First-principles data

DFT (r2SCAN) gives Si on Hf's site near the interface of monoclinic HfO2(001) on amorphous SiO2 (3.9 Å into the monoclinic HfO2 from interface 1, at a site bonded to 7 O) (remark: one site in one model; includes a wider rearrangement of the stack; involves a charge at which the stack's own anions bond to each other; the same calculation in HSE06 missed its lab check) a (+2/0) charge transition level above the VBM of monoclinic HfO2 of 0.77 eV.